Simulation summary

Q: What does r2SCAN+rVV10 give for Cs2TcBr5F [I4mm]?
A: The abs(C<sub>Q</sub>) for Tc is 17.8 MHz, the frequency of the uppermost Tc NQR line is 2.96 MHz, the EFG V<sub>zz</sub> (F) is 11.3 ×10²¹ V/m² and the η<sub>Q</sub>(F) is 0.00.

Task: estimate the r2SCAN+U result for CaTiF<sub>5</sub> [P2<sub>1</sub>/c, No. 14].
Answer: abs(C<sub>Q</sub>) for Ti 41.5 MHz and frequency of the uppermost Ti NQR line 8.23 MHz

Task: estimate the r²SCAN result for V<sub>3</sub>Zn<sub>3</sub>N [Fd-3m, No. 227].
Answer: abs(C<sub>Q</sub>) for N 0.040 MHz and frequency of the uppermost N NQR line 0.030 MHz

Task: estimate the r2SCAN+rVV10 result for C<sub>16</sub>H<sub>11</sub>ClN<sub>2</sub>OS<sub>2</sub> [P-1, No. 2].
Answer: abs(C<sub>Q</sub>) for Cl 68.1 MHz and frequency of the uppermost Cl NQR line 34.2 MHz

Q: What does r2SCAN+rVV10 give for ScZrTe3 [C2/m]?
A: The abs(C<sub>Q</sub>) for Zr is 8.32 MHz and the frequency of the uppermost Zr NQR line is 2.32 MHz.

Q: What does r²SCAN give for Sc<sub>2</sub>Mn<sub>3</sub>Si [P6<sub>3</sub>/mmc, No. 194]?
A: The abs(C<sub>Q</sub>) for Mn is 27.1 MHz, the frequency of the uppermost Mn NQR line is 7.40 MHz, the EFG V<sub>zz</sub> (Si) is -1.36 ×10²¹ V/m² and the η<sub>Q</sub>(Si) is 0.60.

Task: estimate the r²SCAN result for Cs2Ca(TeO3)2 [R-3m].
Answer: abs(C<sub>Q</sub>) for Ca 0.972 MHz, frequency of the uppermost Ca NQR line 0.208 MHz, EFG V<sub>zz</sub> (Te) -38.6 ×10²¹ V/m², η<sub>Q</sub>(Te) 0.00, EFG V<sub>zz</sub> (O) 10.2 ×10²¹ V/m² and η<sub>Q</sub>(O) 0.11

Q: What does r²SCAN give for CsReO2Cl4 [P21/c]?
A: The abs(C<sub>Q</sub>) for Re is 1304 MHz and the frequency of the uppermost Re NQR line is 356 MHz.

Q: What does r²SCAN give for LaZnSnH [P4/nmm, No. 129]?
A: The abs(C<sub>Q</sub>) for Zn is 8.05 MHz, the frequency of the uppermost Zn NQR line is 2.42 MHz, the EFG V<sub>zz</sub> (Sn) is 4.35 ×10²¹ V/m², the η<sub>Q</sub>(Sn) is 0.00, the EFG V<sub>zz</sub> (H) is -0.12 ×10²¹ V/m² and the η<sub>Q</sub>(H) is 0.00.

Task: estimate the r²SCAN result for Ag<sub>3</sub>GeS<sub>4</sub> [I-42m, No. 121].
Answer: abs(C<sub>Q</sub>) for S 19.8 MHz and frequency of the uppermost S NQR line 9.88 MHz

Task: estimate the r²SCAN result for ScZrPt<sub>6</sub> [P4/mmm, No. 123].
Answer: abs(C<sub>Q</sub>) for Zr 1.34 MHz and frequency of the uppermost Zr NQR line 0.401 MHz

Task: estimate the r²SCAN result for ScZr<sub>4</sub> [I4/m, No. 87].
Answer: abs(C<sub>Q</sub>) for Zr 3.38 MHz and frequency of the uppermost Zr NQR line 1.01 MHz

Q: What does r2SCAN+rVV10 give for RbBa4P3O [I4/mcm]?
A: The abs(C<sub>Q</sub>) for Ba is 38.9 MHz, the frequency of the uppermost Ba NQR line is 22.3 MHz, the EFG V<sub>zz</sub> (O) is -0.49 ×10²¹ V/m², the η<sub>Q</sub>(O) is 0.00, the abs(C<sub>Q</sub>) for O is 0.301 MHz and the frequency of the uppermost O NQR line is 0.090 MHz.

Task: estimate the r²SCAN result for CaNi<sub>2</sub>Ga<sub>5</sub> [Immm, No. 71].
Answer: abs(C<sub>Q</sub>) for Ni 2.35 MHz and frequency of the uppermost Ni NQR line 1.18 MHz

Q: What does r2SCAN+rVV10 give for Rb<sub>2</sub>MgThTe<sub>4</sub> [P2/m, No. 10]?
A: The abs(C<sub>Q</sub>) for Th is 753 MHz and the frequency of the uppermost Th NQR line is 218 MHz.

Task: estimate the r²SCAN result for BaLa<sub>2</sub>BeS<sub>5</sub> [P2<sub>1</sub>/c, No. 14].
Answer: abs(C<sub>Q</sub>) for Be 0.152 MHz and frequency of the uppermost Be NQR line 0.082 MHz

Q: What does r²SCAN give for RbBe<sub>4</sub>P<sub>3</sub> [P4/mmm, No. 123]?
A: The abs(C<sub>Q</sub>) for Be is 0.586 MHz and the frequency of the uppermost Be NQR line is 0.308 MHz.

Q: What does r²SCAN give for CaAlIO<sub>6</sub> [P-31c, No. 163]?
A: The abs(C<sub>Q</sub>) for Al is 1.91 MHz, the frequency of the uppermost Al NQR line is 0.572 MHz, the EFG V<sub>zz</sub> (I) is 1.57 ×10²¹ V/m², the η<sub>Q</sub>(I) is 0.00, the abs(C<sub>Q</sub>) for I is 26.1 MHz and the frequency of the uppermost I NQR line is 7.83 MHz.

Q: What does r2SCAN+rVV10 give for C<sub>12</sub>H<sub>10</sub>ClIN<sub>2</sub> [P-1, No. 2]?
A: The abs(C<sub>Q</sub>) for Cl is 68.1 MHz and the frequency of the uppermost Cl NQR line is 34.1 MHz.

Q: What does r²SCAN give for LaZrNi<sub>8</sub>B<sub>2</sub> [P6/mmm, No. 191]?
A: The abs(C<sub>Q</sub>) for Zr is 27.6 MHz, the frequency of the uppermost Zr NQR line is 8.29 MHz, the EFG V<sub>zz</sub> (B) is -0.59 ×10²¹ V/m², the η<sub>Q</sub>(B) is 0.00, the abs(C<sub>Q</sub>) for B is 0.582 MHz and the frequency of the uppermost B NQR line is 0.291 MHz.

Task: estimate the r2SCAN+U result for Mg30NiCrO32 [P4/mmm].
Answer: abs(C<sub>Q</sub>) for Cr 38.0 MHz and frequency of the uppermost Cr NQR line 19.0 MHz

Q: What does r²SCAN give for MoNi<sub>5</sub>Cu<sub>2</sub> [I4/mmm, No. 139]?
A: The abs(C<sub>Q</sub>) for Cu is 0.483 MHz and the frequency of the uppermost Cu NQR line is 0.241 MHz.

Q: What does r²SCAN give for CePdGeH [P4/nmm, No. 129]?
A: The abs(C<sub>Q</sub>) for Ge is 21.9 MHz, the frequency of the uppermost Ge NQR line is 3.65 MHz, the EFG V<sub>zz</sub> (H) is -0.11 ×10²¹ V/m², the η<sub>Q</sub>(H) is 0.18, the abs(C<sub>Q</sub>) for H is 0.0075 MHz and the frequency of the uppermost H NQR line is 0.006 MHz.

Q: What does r²SCAN give for Y<sub>3</sub>RhPd<sub>2</sub>Sn<sub>3</sub> [P-62m, No. 189]?
A: The abs(C<sub>Q</sub>) for Pd is 235 MHz, the frequency of the uppermost Pd NQR line is 70.6 MHz, the EFG V<sub>zz</sub> (Sn) is -4.85 ×10²¹ V/m² and the η<sub>Q</sub>(Sn) is 0.07.